Simulation summary

Within PBEsol, Hf5TaN6 (No. 10) is found to have a mean distance from the Ta site to its 6 nearest neighbours of 2.234 Å.
Hf2TiTaO8 (No. 10) was studied in PBE, where its mean distance from the Ta site to its 6 nearest neighbours equals 2.042 Å.
KLaFeTaO6 (No. 216) was studied in PBEsol, where its mean distance from the Ta site to its 6 nearest neighbours equals 1.970 Å.
Within PBE+D3(BJ), TaPtSe2Te2 (No. 10) is found to have a mean distance from the Ta site to its 6 nearest neighbours of 2.722 Å.
TaTiV2O8 (No. 8) was studied in PBEsol, where its mean distance from the Ta site to its 6 nearest neighbours equals 1.988 Å.
Hf2Ti3TaN6 (No. 8) was studied in PBEsol, where its mean distance from the Ta site to its 6 nearest neighbours equals 2.189 Å.
Within PBE+D3(BJ), TaWS4 (No. 8) is found to have a mean distance from the Ta site to its 6 nearest neighbours of 2.450 Å.
Within PBE+D3(BJ), TaPtSe4 (No. 10) is found to have a mean distance from the Ta site to its 6 nearest neighbours of 2.593 Å.